HSE06 run on PbThI₆ (space group R3) finished: computed band gap = 4.0 eV
HSE06 run on Tl₂ThSn₂Te₅ (space group C2/m) finished: computed band gap = 1.0 eV
r²SCAN run on Y₂Co₃Al₉ (space group Cmcm) finished: computed band gap = 0.0 eV
HSE06 run on anti-K2NiF4-type Ca₄P₂O finished: computed band gap = 2.0 eV
HSE06 run on SrSnO₃ (space group Imma) finished: computed band gap = 3.5 eV; vs observed: SrSnO3 (perovskite, Pnma): optical gap = 4.06 eV
HSE06 run on CsBrF (space group I4/mmm) finished: computed band gap = 3.9 eV
HSE06 run on K₂MgSnSe₄ (space group I-42m) finished: computed band gap = 2.9 eV
GW (G₀W₀@r2SCAN) run on Li₂MgZrO₄ (space group I-4m2) finished: computed band gap = 5.6 eV